Simulation summary

compound; space group; case; theory; remark; result
reaction between HF and Sc(OH)2(OScF(OH)(H2O))(H2O) in water yielding ScF2(OH)(H2O) and Sc(OH)3(H2O); -; un-ionized molecules at 1 M in pure water, without explicit solvation; ωB97M-V/C-PCM//B3LYP-D4; checked against only a few measurements; Gibbs energy of reaction at 25 °C -21.5 kJ/mol
beta-silicon nitride; P63/m, no. 176; H interstitial (H_i), total magnetic moment 0 μB for q = +1 and 1 μB for q = 0, metastable configuration at q = +1; HISS; one charge is never the lowest (negative U); "mass-weighted displacement ΔQ between the charge states (+1/0) 1.91 amu^½ Å; largest displacement of an atom between the charge states (+1/0) 1.18 Å"
Ir(PF3)2⁺ + H + 2e⁻ channel in electron ionization of gaseous IrH(PF3)2; -; -; r2SCAN-D4//ωB97X-D3(BJ); not checked against measurements; thermochemical threshold energy at 0 K 10.73 eV
hexagonal gallium nitride; -; Co interstitial (Co_i), charge +1, spin 1, about C3v symmetry, nucleus: Co with 6 N at 2.13 to 2.41 Å and 6 Ga at 2.26 to 2.56 Å, part of the defect and with the most spin; r2SCAN on HSE06 geometries; not checked against measurements; quadrupole coupling eQVzz/h of ⁵⁹Co -8.52 MHz